Task: estimate the RPBE + harmonic transition-state theory on rescaled rev-vdW-DF2 geometries and vibrations result for H diffusion into the Ir(111) surface (from the most stable absorbed state of H at depth ≤ 2.15 Å to that at depth 2.15–4.3 Å, at 1.7 atoms/nm², tunneling ignored).
Answer: log10 k (k in s⁻¹) at 200 °C 9.3, log10 k (k in s⁻¹) at 300 °C 10.0 and log10 k (k in s⁻¹) at 400 °C 10.5

Task: estimate the r²SCAN+rVV10 + harmonic transition-state theory on rescaled rev-vdW-DF2 geometries and vibrations result for N diffusion into the Rh(111) surface (weakest-bound N_ads of 3 per cell (5.3 atoms nm⁻²), starting in the first 2.15 Å below the surface and ending 2.15–4.3 Å below it, both at minimum-energy sites, coadsorbates staying on the surface) (remark: not checked against measurements; the slab may have a lower magnetic state).
Answer: log10 k (k in s⁻¹) at 200 °C -10.7, log10 k (k in s⁻¹) at 300 °C -6.5 and log10 k (k in s⁻¹) at 400 °C -3.6

Q: What does transition-state theory on r²SCAN+rVV10 give for the reaction Si-C + HBr → Si-Br + H-C of one molecule with one Si-C bond in hydrogenated amorphous silicon carbonitride (SiCN:H) with 39% H (modelled as Si36N22C28H54) (at one 1.89 Å bond picked for a low transition state, with the attacked Si bonded to 1 H, 2 N and 1 C, and the leaving C to 1 H and 3 Si at angles of 99°, 112° and 124° to the bond) (remark: not checked against measurements; the glass is a bond-switching model; may be several orders of magnitude too high; the highest of 2 saddles; no tunnelling or back reaction)?
A: The log10 of the rate constant in s⁻¹ from the pre-reaction complex at 25 °C is -3.3 and the decadic logarithm of the rate in s⁻¹, normalised per bond, with the dissolved molecules in equilibrium with 1 bar of gas at 25 °C is -3.3.

Q: What does transition-state theory on r²SCAN+rVV10 give for the reaction Si-C + H2 → Si-H + H-C of one molecule with one Si-C bond in amorphous SiBCN with 8% H (modelled as Si28B24N54C8H10) (at one 1.9 Å bond picked as typical, with the attacked Si bonded to 3 N and 1 C, and the leaving C to 2 B and 2 Si at angles of 99°, 107° and 119° to the bond) (remark: not checked against measurements; the glass is a bond-switching model; other bonds change too; this glass's gap and easiest reactions may be those of defects; no tunnelling or back reaction)?
A: The log10 of the rate constant in s⁻¹ from the pre-reaction complex at 400 °C is -16.8, the decadic logarithm of the rate in s⁻¹, normalised per bond, with the dissolved molecules in equilibrium with 1 bar of gas at 400 °C is -19.7, the log10 of the rate constant in s⁻¹ from the pre-reaction complex at 900 °C is -5.4 and the decadic logarithm of the rate in s⁻¹, normalised per bond, with the dissolved molecules in equilibrium with 1 bar of gas at 900 °C is -8.6.

Q: What does rev-vdW-DF2 + harmonic transition-state theory give for outward migration of carbon at Mo(110) (carbon at 1.8 atoms per nm², moving from its lowest energy minimum at depths of 2.15 to 4.3 Å to its lowest at depths up to 2.15 Å)?
A: The log10 k (k in s⁻¹) at 200 °C is -2.8, the log10 k (k in s⁻¹) at 300 °C is 0.0 and the log10 k (k in s⁻¹) at 400 °C is 1.9.

Task: estimate the transition-state theory on r²SCAN+rVV10 result for the reaction Ti-O + H2 → Ti-H + H-O of one molecule with one Ti-O bond in TiO2 glass (for a single typical 2.22 Å bond, target Ti 6-fold coordinated by O, leaving O 4-fold by Ti at 101°, 109° and 141° to the bond) (remark: not checked against measurements; a learned potential made the glass; other bonds change too; may be several orders of magnitude too high; the search is unsure in glasses with a metal; reducing the cations instead may be far more favourable; no tunnelling or back reaction).
Answer: log10 of the rate constant in s⁻¹ from the pre-reaction complex at 25 °C -17.5

Q: What does transition-state theory on CCSD(T)//PBE0-D3(BJ) with Lindemann falloff give for the gas-phase reaction Al(CH3CH(CH2)CH3)2Cl → Al(CH3CH(CH2)CH3)(CH3)Cl + CH3CHCH2 (remark: the same calculation in ωB97M-V missed its lab check on main-group rates)?
A: The base-10 logarithm of the reaction rate constant in s⁻¹ at 300 °C in N2 at 100 Pa is -1.3.

Q: What does rev-vdW-DF2 + harmonic transition-state theory give for outward O diffusion at TaSi2(10-12) (Si-terminated) (O_sub → O_ads between lowest-energy sites, starting depth ≤ 2.15 Å, weakest-bound of 5 adatoms per cell (4.9 nm⁻²), the rest coadsorbed) (remark: not checked against measurements; the saddle leads to a state with a displaced host atom)?
A: The log10 k (k in s⁻¹) at 200 °C is 7.8, the log10 k (k in s⁻¹) at 300 °C is 8.8 and the log10 k (k in s⁻¹) at 400 °C is 9.4.

Task: estimate the transition-state theory on r²SCAN+rVV10 result for the reaction Si-C + NH3 → Si-NH2 + H-C of one molecule with one Si-C bond in amorphous SiC:H dielectric whose H atomic fraction is 42% (represented by Si40C44H60) (at a representative 1.9 Å Si–C bond, with the attacked Si coordinated by 4 C, and the leaving C by 2 H and 2 Si at 106°, 108° and 109° to that bond) (remark: not checked against measurements; the glass is a bond-switching model; may be several orders of magnitude too high; no tunnelling or back reaction).
Answer: log10 of the rate constant in s⁻¹ from the pre-reaction complex at 25 °C -48.3 and decadic logarithm of the rate in s⁻¹, normalised per bond, with the dissolved molecules in equilibrium with 1 bar of gas at 25 °C -56.6

Q: What does transition-state theory on r²SCAN+rVV10 give for the reaction Si-H + H2 → Si-H + H2 of one molecule with one Si-H bond in hydrogenated amorphous silicon, with 10% H (modelled as H12Si108) (at one 1.5 Å bond picked as typical, with the attacked Si bonded to H at 1.50, Si at 2.38, Si at 2.39 and Si at 2.41 Å, and the leaving H to 1 Si) (remark: not checked against measurements; a learned potential made the glass; other bonds change too; may be several orders of magnitude too high; no tunnelling or back reaction)?
A: The log10 of the rate constant in s⁻¹ from the pre-reaction complex at 25 °C is -26.4.

Q: What does transition-state theory on r²SCAN+rVV10 give for the reaction Si-CH3 + HF → Si-F + CH4 of one molecule with one Si-CH3 bond in porous organosilicate glass (SiCOH) with two methyl groups to three Si (modelled as Si27C18O45H54) (at one 1.84 Å bond picked for a low transition state, with the attacked Si bonded to O at 1.62, O at 1.62, O at 1.63 and C at 1.84 Å, and the leaving C to H at 1.09, H at 1.09, H at 1.10 and Si at 1.84 Å at angles of 110°, 111° and 111° to the bond) (remark: not checked against measurements; the glass is a bond-switching model; may be several orders of magnitude too high; no tunnelling or back reaction)?
A: The log10 of the rate constant in s⁻¹ from the pre-reaction complex at 25 °C is -15.3 and the decadic logarithm of the rate in s⁻¹, normalised per bond, with the dissolved molecules in equilibrium with 1 bar of gas at 25 °C is -15.5.

Task: estimate the rev-vdW-DF2 + harmonic transition-state theory result for outward C diffusion at NbSi2(10-12) (Si-terminated) (1.0 C atoms/nm², from the most stable subsurface site within 2.15 Å of the surface to the most stable surface site) (remark: not checked against measurements; a host atom moved far off its site).
Answer: log10 k (k in s⁻¹) at 200 °C 6.6, log10 k (k in s⁻¹) at 300 °C 7.8 and log10 k (k in s⁻¹) at 400 °C 8.5

Task: estimate the transition-state theory on r²SCAN-D4//PBE0-D3(BJ) with Lindemann falloff result for the gas-phase reaction Al(N(CH3)2)2(CH3O) → AlH(N(CH3)2)(CH3O) + CH3NCH2 (remark: the same calculation in ωB97M-V missed its lab check on main-group rates; the saddle lies below the separated products).
Answer: base-10 logarithm of the reaction rate constant in s⁻¹ at 300 °C in N2 at 100 Pa -1.7

Task: estimate the BEEF-vdW + harmonic transition-state theory on rescaled rev-vdW-DF2 geometries and vibrations result for outward diffusion of H at the Ru/Si-terminated CsCl-type RuSi(110) surface (1.4 H atoms/nm², from its most stable site up to 2.15 Å deep to that on the surface, no tunneling) (remark: not checked against measurements).
Answer: log10 k (k in s⁻¹) at 200 °C 13.0, log10 k (k in s⁻¹) at 300 °C 13.1 and log10 k (k in s⁻¹) at 400 °C 13.1

Q: What does transition-state theory on r²SCAN+rVV10 give for the reaction Nb-O + H2O → Nb-OH + H-O of one molecule with one Nb-O bond in amorphous Nb2O5 (at one 2 Å bond picked as typical, with the attacked Nb bonded to 6 O, and the leaving O to 2 Nb at an angle of 163° to the bond) (remark: not checked against measurements; a learned potential made the glass; other bonds change too; the search is unsure in glasses with a metal; includes the molecule's move from another atom, where it may react more easily; rough, as the saddle's unstable mode wasn't resolved; the attacked bond doesn't fully break; no tunnelling or back reaction)?
A: The log10 of the rate constant in s⁻¹ from the pre-reaction complex at 400 °C is 2.8 and the log10 of the rate constant in s⁻¹ from the pre-reaction complex at 900 °C is 6.9.

Q: What does RPBE + harmonic transition-state theory on rescaled rev-vdW-DF2 geometries and vibrations give for H diffusion toward the bulk at the Al-terminated RuAl(100) surface (H coverage 1.4 × 10¹⁴ cm⁻², on-surface → subsurface (to 2.15 Å depth), lowest-energy site for each, w/o tunneling) (remark: not checked against measurements)?
A: The log10 k (k in s⁻¹) at 200 °C is -1.1, the log10 k (k in s⁻¹) at 300 °C is 1.4 and the log10 k (k in s⁻¹) at 400 °C is 3.1.